Calculated properties

Calculations on the (100) surface of ZrO2 (space group P42/nmc) (5.4 Å film) with LDA (remark: doubtful: it includes the strain energy of another functional's geometry) yield a γ_surf of 2.03 J m-2. Experimentally, ZrO2 (tetragonal, P42/nmc) has a mean surface energy of 0.9 J/m² (nanostructure, surface enthalpy, nanocrystalline samples, area from XRD crystallite size, oxide melt solution calorimetry).
Calculations on the (0001) surface of trigonal Te (space group P3121) (7.9 Å film) with LDA yield a γ_surf of 0.84 J m-2.
With GGA-PBEsol, we obtain for the (101) surface of Hf2Ge (space group I4/mcm) (6.2 Å film) a γ_surf of 2.21 J m-2.
With PBE+D4, we obtain for the (110) surface of Li4BaN2 (space group I41/amd) (5.5 Å film) (remark: doubtful: it includes the strain energy of another functional's geometry) a γ_surf of 1.03 J m-2.
With LDA, we obtain for the (010) surface of PbSO3 (space group P21/m) (10.8 Å film) (remark: doubtful: it includes the strain energy of another functional's geometry) a γ_surf of 0.65 J m-2.
With GGA-PBEsol, we obtain for the (10-10) surface of RhCo (space group R-3m) (5.3 Å film) a γ_surf of 2.63 J m-2.
Calculations on the (110) facet of B3 AlP (9.7 Å thick) with r²SCAN yield a γ_surf of 1.04 J m-2.
With LAK, we obtain for the (11-20) facet of AlN (11.0 Å thick) (remark: doubtful: it includes the strain energy of another functional's geometry) a γ_surf of 2.43 J m-2.
Calculations on the (100) surface of MgSiO3 (space group C2/m) (15.5 Å film) with rigid-ion Morse (force field) yield a γ_surf of 1.23 J m-2.
With WC, we obtain for the (11-20) surface of HgCdSTe (space group P3m1) (4.4 Å film) (remark: doubtful: it includes the strain energy of another functional's geometry) a γ_surf of 0.24 J m-2.
With PET-MAD-S 1.6 (machine-learned potential), we obtain for the (11-20) facet of GaInN2 (space group P3m1) (10.0 Å thick) a γ_surf of 1.39 J m-2.
Calculations on the (010) facet of HfSiO4 (space group Cmmm) (6.6 Å thick) with GGA-PBE yield a γ_surf of 0.91 J m-2.